Simulation summary

Crystal	System	Method	Remark	Result
clean silver (111) surface	ordered monolayer of the carboxylic acid C13H10O2 (R-COOH → RCOO* + ½ H2, R = biphenyl-4-yl), 1-molecule cell, 3.47 molecules/nm²	rev-vdW-DF2	not checked against measurements	reaction energy per molecule (from the uncoated surface and the gas, negative if favourable) -0.83 eV; reaction energy per area (from the uncoated surface and the gas, negative if favourable) -2.9 eV/nm²; work function of the uncoated surface 4.76 eV
clean platinum (111) surface	ordered monolayer of the phosphonic acid C8H19O3P (R-PO(OH)2 → RPO3* + H2, R = octyl), 2-molecule cell, 4.28 molecules/nm²	optB88-vdW on rev-vdW-DF2 geometries	not checked against measurements	reaction energy per molecule (from the uncoated surface and the gas, negative if favourable) -0.75 eV
clean rutile TiO2(110) slab	ordered monolayer of the carboxylic acid C7HF5O2 (R-COOH → RCOO* + H*, R = pentafluorophenyl, H* on a surface anion), 2-molecule cell, 3.49 molecules/nm²	r2SCAN+rVV10 on rev-vdW-DF2 geometries	not checked against measurements; sensitive to the slab's thickness	reaction energy per molecule (from the uncoated surface and the gas, negative if favourable) -2.26 eV
clean tantalum (110) surface	ordered monolayer of the phosphonic acid C7H9O3P (R-PO(OH)2 → RPO3H* + ½ H2, R = benzyl), 2-molecule cell, 4.35 molecules/nm²	optB88-vdW on rev-vdW-DF2 geometries	not checked against measurements	reaction energy per molecule (from the uncoated surface and the gas, negative if favourable) -3.70 eV